First-principles data

chalcopyrite AGS (space group I-42d), (110)-oriented surface, 6.0 Å thick film by PBE+D3(BJ) → IP 5.93 eV
orthorhombic Pt<sub>2</sub>LaSi<sub>2</sub> (space group Cmme), Ga<sub>Si</sub> defect (5-fold site), sublattice concentration 1/12 by DFT (PBEsol) → density of electronic states g(E) within roughly 0.4 eV on either side of the Fermi level 0.502 states/eV per atom
SbAsO4 (space group P21/m), sheet, 2 layers by rev-vdW-DF2 → IP 6.67 eV
rhombohedral ordered In<sub>0.2</sub>Ga<sub>0.8</sub>As (space group R3m), Mg<sub>Ga</sub> defect (site 1 of 4), sublattice concentration 1/16 by DFT (PBEsol) → a-axis lattice constant 4.062 angstrom, unit-cell parameter c 50.11 angstrom, doped-site bond distance d<sub>avg</sub>, averaged over the 4 nearest neighbours 2.543 angstrom, atomic volume change ΔΩ/Ω<sub>0</sub> 0.457 %
NbSSe (space group R3m), sheet, 4 layers by PBE+D3(BJ) → average nearest-neighbor distance ⟨d<sub>NN</sub>⟩ 2.507 angstrom, z<sub>max</sub> − z<sub>min</sub> of the atomic positions 21.56 angstrom, average interlayer distance d 6.103 angstrom
rhombohedral ordered In<sub>0.5</sub>Al<sub>1.5</sub>O<sub>3</sub> (space group R3), v<sub>Al</sub><sup>0</sup> defect (site 3 of 3), relative to the pure elements, supercell of 40 atoms by SevenNet-l3i5 (machine-learned potential) → formation enthalpy 11.42 eV
Ti2S3Se (space group Cm), sheet, 3 layers by PBE+rVV10L (remark: doubtful) → EA 5.88 eV
Cs2AgInCl6 double perovskite (space group Fm-3m) by PET-OMat-S+D3(BJ) (machine-learned potential) → formation energy -1.66 eV/atom